Computed values

At the RPBE on rescaled r2SCAN geometries level, cleavage on the (100) plane of RuO2 (space group P42/mnm) (rutile-type structure, cut between atomic planes 0.50 Å apart, with O outermost on both sides) (remark: not checked against measurements; alternating moments, which are left out, would lower it) shows an unrelaxed work of separation (both surfaces combined) of 2.95 J/m2 and a rigid-block cohesive strength estimated at the separation of maximum traction in r2SCAN of 28.0 GPa.
According to PBEsol on rescaled r2SCAN geometries, brittle cleavage parallel to the (210) crystallographic plane of cubic SrO (space group Fm-3m, no. 225) (interlayer spacing 1.15 Å at the cut, mixed Sr/O termination on both faces) (remark: not checked against measurements) has an unrelaxed work of separation (both surfaces combined) of 2.26 J/m2 and a rigid-block cohesive strength estimated at the separation of maximum traction in r2SCAN of 13.2 GPa.
At the PBEsol on rescaled r2SCAN geometries level, cleavage on the (110) plane of BaTiO3 (space group P4mm) (tetragonal perovskite structure, a cut that shares one atomic plane's atoms between the two sides, with O outermost on both sides) (remark: not checked against measurements; in r2SCAN the structure is unstable, or nearly so, even before it's strained; this cut was chosen for its relaxed work, and a flat one may break fewer bonds) shows an unrelaxed work of separation (both surfaces combined) of 4.16 J/m2 and a rigid-block cohesive strength estimated at the separation of maximum traction in r2SCAN of 28.3 GPa.
At the r2SCAN+rVV10 on r2SCAN geometries level, cleavage on the (10-10) plane of Pd2Si (space group P-62m) (Fe2P-type structure, cut between atomic planes 1.49 Å apart, with Pd and Si outermost on one side and Pd on the other) (remark: not checked against measurements) shows an unrelaxed work of separation (both surfaces combined) of 4.38 J/m2 and a rigid-block cohesive strength estimated at the separation of maximum traction in r2SCAN of 26.2 GPa.
At the PBEsol on rescaled r2SCAN geometries level, cleavage on the (10-10) plane of IrAl3 (space group P63/mmc) (Na3As-type structure, a cut that shares one atomic plane's atoms between the two sides, with Al outermost on both sides) (remark: not checked against measurements; this cut was chosen for its relaxed work, and a flat one may break fewer bonds) shows an unrelaxed work of separation (both surfaces combined) of 2.76 J/m2 and a rigid-block cohesive strength estimated at the separation of maximum traction in r2SCAN of 19.7 GPa.